LDA run on chalcopyrite CuGaTe2 [I-42d], Cl substituting for Te, 1 in 16 (remark: doubtful: it includes the strain energy of another functional's geometry) finished: substitution energy = 0.48 eV
HSE06 run on rhombohedral Ba2LaTaO6 [R-3, rhombohedral], nitrogen-for-oxygen substitution (N_O), 1 in 18 finished: substitution energy = 5.42 eV
PET-OMat-S (machine-learned potential) run on MoSi2-type Ti2Pd [I4/mmm], Ge substituting for Pd, 1 in 9 finished: substitution energy = 0.16 eV
SevenNet-l3i5 (machine-learned potential) run on tetragonal TaNbCo3Al3 [P4mm, tetragonal], nickel-for-cobalt substitution (Ni_Co) (next to 4 Al, 4 Co and 4 Ta), 1 in 12 (remark: doubtful: it relaxed to a cell whose proportions differ from the given one's by over 8%) finished: substitution energy = -0.05 eV
LDA run on trigonal MgPb2Se3 [P-3m1, trigonal], tellurium-for-selenium substitution (Te_Se) (next to 6 Pb), 1 in 12 (remark: doubtful: it includes the strain energy of another functional's geometry) finished: substitution energy = 0.65 eV
mBEEF run on tetragonal MgSc2Si2 [P4/mbm, tetragonal], manganese-for-scandium substitution (Mn_Sc), 1 in 12 (remark: doubtful: it includes the strain energy of another functional's geometry) finished: substitution energy = 2.11 eV
r²SCAN+SOC run on orthorhombic MgCuSnS4 [Imma, orthorhombic], antimony-for-magnesium substitution (Sb_Mg), 1 in 4 (remark: doubtful: it includes the strain energy of another functional's geometry) finished: substitution energy = 0.98 eV
MACE-MPA-0 (machine-learned potential) run on marcasite-type RuN2, cadmium-for-ruthenium substitution (Cd_Ru), 1 in 8 finished: substitution energy = 0.79 eV
r²SCAN+rVV10 run on Co21Ga2B6 [Fm-3m], P substituting for B, 1 in 6 finished: substitution energy = -0.43 eV
HSE06 run on tetragonal HfMoN [P4/nmm, tetragonal], oxygen-for-nitrogen substitution (O_N), 1 in 8 finished: substitution energy = -1.63 eV
rVV10 run on VSnS2Se2 [Cm], N substituting for Se (next to 1 Sn and 2 V), 1 in 12 finished: substitution energy = 0.40 eV
vdW-DF3-opt2 run on trigonal Ir2Rh7 [P-31m, trigonal], platinum-for-iridium substitution (Pt_Ir), 1 in 6 (remark: doubtful: it includes the strain energy of another functional's geometry) finished: substitution energy = 0.07 eV